{"formula": "RuAl", "sg": "Pm-3m", "case": "rearranged defect that replaces one Al with O", "xc": "r2SCAN", "remark": "not checked against measurements; it's magnetic in only some functionals", "formation energy relative to that of off-center O on Al's site [eV]": -0.78}